DFT results

1. orthorhombic CoPdO4 (Fdd2): the learned potential PET-OMATPES MLIP energy of the lowest competing structure found relative to the crystal (both relaxed with the same MLIP) -2 meV per atom
2. Ba2Bi2O5 (C2/m): the learned potential PET-MAD MLIP energy of the lowest competing structure found relative to the crystal (both relaxed with the same MLIP) -95 meV per atom
3. MnCo4P (P3m1): the learned potential PET-OMATPES MLIP energy of the lowest competing structure found relative to the crystal (both relaxed with the same MLIP) -21 meV per atom
4. orthorhombic Na3Fe2S4 (Cmmm): the learned potential PET-OMATPES MLIP energy of the lowest competing structure found relative to the crystal (both relaxed with the same MLIP) -40 meV per atom
5. tetragonal Dy4MgSb5 (I4/m): the learned potential PET-OMat MLIP energy of the lowest competing structure found relative to the crystal (both relaxed with the same MLIP) 89 meV per atom
6. NaScZrS4 (P21/m): the learned potential PET-MAD MLIP energy of the lowest competing structure found relative to the crystal (both relaxed with the same MLIP) -12 meV per atom
7. alpha-NaAlO2 (R-3m): the learned potential PET-MAD MLIP energy of the lowest competing structure found relative to the crystal (both relaxed with the same MLIP) -28 meV per atom
8. triclinic Ge2H7Cl3 (P1): the learned potential PET-MAD MLIP energy of the lowest competing structure found relative to the crystal (both relaxed with the same MLIP) -10 meV per atom
9. half-Heusler TiIrSn: the learned potential PET-OMATPES MLIP energy of the lowest competing structure found relative to the crystal (both relaxed with the same MLIP) 37 meV per atom
10. monoclinic CaIrO4 (P2/c): the learned potential PET-OMATPES MLIP energy of the lowest competing structure found relative to the crystal (both relaxed with the same MLIP) 57 meV per atom
11. tetragonal Cs2CuO2 (P42/mbc): the learned potential PET-OMATPES MLIP energy of the lowest competing structure found relative to the crystal (both relaxed with the same MLIP) -71 meV per atom
12. orthorhombic HfZr5Ir3 (Fmmm): the learned potential PET-MAD MLIP energy of the lowest competing structure found relative to the crystal (both relaxed with the same MLIP) 8 meV per atom